formula  space group  experiment  method  result
MgAg₂GeSe₄  No. 5  -  r2SCAN  energy at which optical absorption first reaches 10 per micrometre 1.937 eV; optical reflectance for 589 nm light 31.50 %; refractive index at 589 nm 3.196; imaginary part of the refractive index at 589 nm 1.028; refractive index at 193 nm 2.405; imaginary part of the refractive index at 193 nm 1.787
Cu₂ZnGa₂Se₂S₃  No. 8  -  HSE06  energy at which optical absorption first reaches 10 per micrometre 2.848 eV; optical reflectance for 589 nm light 23.63 %; refractive index at 589 nm 2.882; imaginary part of the refractive index at 589 nm 0.158; refractive index at 193 nm 2.690; imaginary part of the refractive index at 193 nm 1.523
MgAl2GeN4  Amm2  -  r2SCAN  energy at which optical absorption first reaches 10 per micrometre 4.439 eV; optical reflectance for 589 nm light 14.61 %; refractive index at 589 nm 2.237; imaginary part of the refractive index at 589 nm 0.030; refractive index at 193 nm 2.825; imaginary part of the refractive index at 193 nm 0.825
SiSbS₃  No. 148  -  HSE06+D3(BJ)  energy at which optical absorption first reaches 10 per micrometre 2.438 eV; optical reflectance for 589 nm light 32.24 %; imaginary part of the refractive index at 589 nm 0.186; refractive index at 193 nm 1.459; imaginary part of the refractive index at 193 nm 1.857
HgS  No. 31  HgS (cinnabar, P3121): refractive index 2.854 (at 589 nm)  MVS  energy at which optical absorption first reaches 10 per micrometre 2.684 eV; optical reflectance for 589 nm light 24.25 %; refractive index at 589 nm 2.934; imaginary part of the refractive index at 589 nm 0.125; refractive index at 193 nm 1.848; imaginary part of the refractive index at 193 nm 1.598
Sc3GaN4  P-43m  -  HSE06  energy at which optical absorption first reaches 10 per micrometre 4.434 eV; optical reflectance for 589 nm light 16.75 %; refractive index at 589 nm 2.385; imaginary part of the refractive index at 589 nm 0.000; refractive index at 193 nm 2.490; imaginary part of the refractive index at 193 nm 1.471
Cd8SeTe7  Pmm2  -  r2SCAN  energy at which optical absorption first reaches 10 per micrometre 2.502 eV; optical reflectance for 589 nm light 25.55 %; imaginary part of the refractive index at 589 nm 0.274
ordered Cu₂Zn₀.₅Cd₀.₅GeS₂Te₂  No. 1  -  PBEsol  energy at which optical absorption first reaches 10 per micrometre 1.069 eV; optical reflectance for 589 nm light 31.30 %; refractive index at 589 nm 3.258; imaginary part of the refractive index at 589 nm 0.916; refractive index at 193 nm 1.773; imaginary part of the refractive index at 193 nm 2.129